{"formula": "Sm2SbO2", "sg": "I4/mmm", "xc": "r2SCAN", "magnetic moment [μB per atom]": 2.04}
{"formula": "MgS3Te2Zn4", "sg": "Imm2", "case": "+2% [100] uniaxial strain, lateral dimensions fixed", "xc": "PBEsol", "remark": "doubtful", "one-third of the trace of the high-frequency dielectric tensor": 6.878, "mean long-wavelength refractive index": 2.623}